OH⁻-mediated Si–N bond breaking in the Si(NHSiH3)2(NH2)-NHSiH3 cluster model of silicon nitride in water (explicit solvation by 3 further H2O, 1 mol dm⁻³ etchant, by an associative mechanism) was studied in ωB97M-V/SMD//B3LYP-D4 (remark: this method missed its lab check; ωB97M-V's Si-N barriers are far below those from measured etch rates), where its activation free energy at 25 °C (largest rise from the reactants or any earlier minimum) equals 55.1 kJ/mol, its common logarithm of the transition-state theory (TST) rate per bond per second in 1 molar etchant at 25 °C equals 3.1 and its log10 of the bimolecular Eyring rate constant per bond (L mol⁻¹ s⁻¹, 25 °C, dilute limit) equals 3.1.
Within LC-ωPBE-D3(BJ)/SMD//B3LYP-D4, hydrolytic Si–N scission mediated by aqueous H3PO4 in a Si(NHSiH3)3-NH2 cluster representing silicon nitride (explicit solvation by 3 further H2O, 1 mol dm⁻³ etchant, by an associative mechanism) (remark: this method missed its lab check; ωB97M-V's Si-N barriers are far below those from measured etch rates) is found to have an activation free energy at 25 °C (largest rise from the reactants or any earlier minimum) of 59.7 kJ/mol and a common logarithm of the transition-state theory (TST) rate per bond per second in 1 molar etchant at 25 °C of 2.3.
Within LC-ωPBE-D3(BJ)/SMD//B3LYP-D4, the aqueous-phase hydrolysis of the In-N linkage by water in the InCl2(H2O)-NH2 cluster representing InN (hydrolysis pathway, in pure water, 3 extra water molecules treated explicitly) (remark: this method missed its lab check; the metal has fewer neighbors than in many solids, so may react far more easily than its film; the metal may hold too few waters; ωB97M-V's barriers on metals are below measured ones) is found to have an activation free energy at 25 °C (largest rise from the reactants or any earlier minimum) of 55.7 kJ/mol and a log10 of the reaction rate per bond in 1/s from the Eyring equation for pure water at 25 °C of 3.0.
Within r2SCAN-D4/SMD//B3LYP-D4, Si-Br bond cleavage in SiH2(SiH3)-Br (cluster model of halogen-etched Si) by aqueous HF2⁻ (explicit solvation by 3 further H2O, 1 mol dm⁻³ etchant, by an associative mechanism) (remark: this method missed its lab check; rough, as its top isn't a saddle) is found to have an activation free energy at 25 °C (largest rise from the reactants or any earlier minimum) of 30.5 kJ/mol and a common logarithm of the transition-state theory (TST) rate per bond per second in 1 molar etchant at 25 °C of 7.5.